When an O atom (bonded to 2 In and 1 Zn; 3.93 Å from the defect) at an O vacancy holding one H (charge -1; as H on metal; the missing O was bonded to 1 In and 3 Zn; nearest metals Zn at 1.9 Å, Zn at 2.0 Å, Zn at 2.1 Å, In at 2.1 Å and Zn at 3.0 Å) in amorphous indium-zinc oxide (1:3 In:Zn) is calculated with r²SCAN (remark: such values missed their lab check; a learned potential made the glass; it may ionize in a larger cell; metals trap two of the electrons, and in HSE06 such forms are almost never as stable as charge +1), the ¹⁷O QCC (C_Q) is 3.93 MHz and the asymmetry ηQ of the quadrupole coupling tensor is 0.70.
When an O atom (bonded to 3 In and 1 Ga; 3.02 Å from the defect) at interstitial H (charge +1; as a hydroxyl; nearest metals Zn at 2.5 Å, Ga at 2.6 Å, Zn at 2.6 Å, In at 2.6 Å and In at 2.8 Å) in low-density non-crystalline InGaZnO4 (mass density 4.75 g/cm³) is calculated with HSE06 on r²SCAN geometries (remark: such values missed their lab check; a learned potential made the glass), the ¹⁷O QCC (C_Q) is -3.26 MHz.
When an O atom (bonded to 1 In and 4 Zn; to 4 Zn without the defect; 2.93 Å from the defect) at an O vacancy (charge +2; the missing O was bonded to 2 Ga and 1 Zn; nearest metals Ga at 1.8 Å, Zn at 2.0 Å, Ga at 2.7 Å, Zn at 3.0 Å and Zn at 3.5 Å) in amorphous oxide with a metal composition of In:Ga:Zn = 1:3:6 is calculated with HSE06 on r²SCAN geometries (remark: such values missed their lab check; a learned potential made the glass; includes a lasting rearrangement of the glass), the ¹⁷O QCC (C_Q) is 2.37 MHz.
We ran r²SCAN on an O atom (bonded to 2 In and 1 Ga; 3.21 Å from the defect) at an O vacancy holding one H (charge -1; as H on metal; the missing O was bonded to 2 In and 2 Zn; nearest metals In at 1.7 Å, Zn at 1.9 Å, Zn at 2.0 Å, Zn at 2.6 Å and Zn at 3.3 Å) in amorphous oxide with a metal composition of In:Ga:Zn = 1:1:2 (remark: such values missed their lab check; a learned potential made the glass; it may ionize in a larger cell; metals trap two of the electrons, and in HSE06 such forms are almost never as stable as charge +1; includes a lasting rearrangement of the glass) and found that its ¹⁷O QCC (C_Q) is 3.18 MHz and its asymmetry ηQ of the quadrupole coupling tensor is 0.81.
We ran r²SCAN on an O atom (bonded to 4 In at 2.06 to 2.45 Å) (the lower in coupling of 2 such) in amorphous In2O3 (defect-free, quenched sample 2) (remark: such values missed their lab check; a learned potential made the glass) and found that its ¹⁷O QCC (C_Q) is 1.33 MHz and its asymmetry ηQ of the quadrupole coupling tensor is 0.56.
We ran r²SCAN on an O atom (bonded to 3 Ga; 3.10 Å from the defect) at interstitial H (charge +1; as a hydroxyl; nearest metals Ga at 2.4 Å, Zn at 2.4 Å, Ga at 2.6 Å, Ga at 3.1 Å and Ga at 3.2 Å) in amorphous gallium-zinc oxide (5:1 Ga:Zn) (remark: such values missed their lab check; a learned potential made the glass) and found that its ¹⁷O QCC (C_Q) is 5.76 MHz and its asymmetry ηQ of the quadrupole coupling tensor is 0.16.
We ran r²SCAN on an O atom (bonded to 1 Ga and 3 Zn at 1.81 to 2.07 Å) in amorphous In-Ga-Zn oxide (In:Ga:Zn = 2:1:2) (defect-free, quenched sample 1) (remark: such values missed their lab check; a learned potential made the glass) and found that its ¹⁷O QCC (C_Q) is 2.64 MHz and its asymmetry ηQ of the quadrupole coupling tensor is 0.83.
When an O atom (bonded to 3 Ga; 2.64 Å from the defect) at an O vacancy holding one H (charge +1; as H on metal; the missing O was bonded to 3 Ga; nearest metals Ga at 1.8 Å, Ga at 2.0 Å, Ga at 2.3 Å, Ga at 3.3 Å and Zn at 3.4 Å) in amorphous gallium-zinc oxide (2:1 Ga:Zn) is calculated with r²SCAN (remark: such values missed their lab check; a learned potential made the glass), the ¹⁷O QCC (C_Q) is 6.18 MHz and the asymmetry ηQ of the quadrupole coupling tensor is 0.25.
We ran LAK on r²SCAN geometries on an O atom (bonded to 3 In and 1 Ga at 1.95 to 2.27 Å) in amorphous oxide with a metal composition of In:Ga:Zn = 3:1:2 (no defects, quench #7) (remark: such values missed their lab check; a learned potential made the glass) and found that its ¹⁷O QCC (C_Q) is 3.11 MHz.
We ran LAK on r²SCAN geometries on an O atom (bonded to 1 Ga and 2 Zn; to 1 Ga and 3 Zn without the defect; 3.97 Å from the defect) at an O vacancy holding two H (charge 0; as two H on metals; the missing O was bonded to 2 Ga and 1 Zn; nearest metals Ga at 1.8 Å, Zn at 2.0 Å, Zn at 2.5 Å, Zn at 2.6 Å and Zn at 3.5 Å) in amorphous gallium-zinc oxide (1:2 Ga:Zn) (remark: such values missed their lab check; a learned potential made the glass; includes a lasting rearrangement of the glass) and found that its ¹⁷O QCC (C_Q) is 4.15 MHz.
We ran r²SCAN on an O atom (bonded to 1 In, 2 Ga and 1 Zn; 2.79 Å from the defect) at an O vacancy holding one H (charge +1; as H on metal; the missing O was bonded to 2 In and 1 Ga; nearest metals In at 2.1 Å, In at 2.4 Å, Zn at 2.6 Å, Ga at 2.7 Å and Zn at 3.1 Å) in amorphous oxide with a metal composition of In:Ga:Zn = 2:1:1 (remark: such values missed their lab check; a learned potential made the glass) and found that its ¹⁷O QCC (C_Q) is 3.06 MHz and its asymmetry ηQ of the quadrupole coupling tensor is 0.65.
We ran HSE06 on r²SCAN geometries on an O atom (bonded to 2 In and 1 Ga; 3.26 Å from the defect) at an O vacancy (charge 0; the missing O was bonded to 2 In and 1 Ga; nearest metals In at 1.8 Å, In at 2.3 Å, Ga at 2.6 Å, Ga at 3.0 Å and Ga at 3.3 Å) in amorphous In-Ga-Zn oxide (In:Ga:Zn = 3:2:1) (remark: such values missed their lab check; a learned potential made the glass; it may ionize in a larger cell) and found that its ¹⁷O QCC (C_Q) is 4.91 MHz.
We ran LAK on r²SCAN geometries on an O atom (bonded to 3 In and 1 Zn; 2.74 Å from the defect) at interstitial H (charge +1; as a hydroxyl; nearest metals In at 2.6 Å, In at 2.6 Å, Ga at 2.7 Å, In at 3.1 Å and Zn at 3.2 Å) in amorphous oxide with a metal composition of In:Ga:Zn = 10:1:1 (remark: such values missed their lab check; a learned potential made the glass) and found that its ¹⁷O QCC (C_Q) is -2.03 MHz.
When an O atom (bonded to 3 In and 1 Zn at 2.11 to 2.18 Å) in amorphous indium-zinc oxide (1:2 In:Zn) (no defects, quench #1) is calculated with LAK on r²SCAN geometries (remark: such values missed their lab check; a learned potential made the glass; the sign means little, as η is near 1), the ¹⁷O QCC (C_Q) is 1.94 MHz.
When an O atom (bonded to 2 In and 2 Zn; 3.31 Å from the defect) at an O vacancy (charge +2; the missing O was bonded to 1 In and 3 Zn; nearest metals Zn at 1.9 Å, In at 2.1 Å, Zn at 2.2 Å, Zn at 3.1 Å and Zn at 3.2 Å) in amorphous indium-zinc oxide (1:1 In:Zn) is calculated with LAK on r²SCAN geometries (remark: such values missed their lab check; a learned potential made the glass), the ¹⁷O QCC (C_Q) is 3.33 MHz.
We ran r²SCAN on an O atom (bonded to 3 Ga; 3.16 Å from the defect) at an O vacancy holding one H (charge +1; as H on metal; the missing O was bonded to 3 Ga; nearest metals Ga at 1.7 Å, Ga at 1.9 Å, Ga at 2.5 Å, Ga at 3.1 Å and Ga at 3.5 Å) in glassy Ga2O3 (remark: such values missed their lab check; a learned potential made the glass) and found that its ¹⁷O QCC (C_Q) is 6.01 MHz and its asymmetry ηQ of the quadrupole coupling tensor is 0.21.